| Formula | Space group | Case | Functional | Enthalpy of formation [eV/atom] |
|---|---|---|---|---|
| Cr$_3$Ni$_3$Pd | I4mm | - | r2SCAN | 0.0 |
| FeAlSi | P4/nmm | - | r2SCAN | -0.2 |
| Sc$_2$W$_4$C$_3$ | C2/m | no spin | r2SCAN | -0.4 |
| MnIrGa | P6$_3$/mmc | - | r2SCAN | -0.4 |